PET-MAD-S 1.6 (machine-learned potential) predicts that rhombohedral CsNa2Sb (R-3m) (remark: without LO-TO splitting) has a highest optical phonon frequency at Γ of 174 cm-1.